DFT results

formula, system, functional, B–N distance (bond formed in the reaction) [angstrom], boron-nitrogen bond order from Mayer analysis for the bond that the reaction forms
intermediate of the gas-phase ligand exchange Ta((CH3)3CN)(N(CH3)2)3 + BCl3 → Ta((CH3)3CN)(N(CH3)2)2Cl + BCl2N(CH3)2, "total spin 0, having both the existing and the new bonds", ωB97X-D3(BJ), 1.53, 0.98